CaIrIn4(001) surface [Pmma], 14.9 Å thick film by LDA → calculated band-gap energy 0.00 eV
MgScCu4 [F-43m], Ag substituting for Mg, 12.5% Ag by r2SCAN → N(E) within ~0.4 eV of EF 0.487 states/eV per atom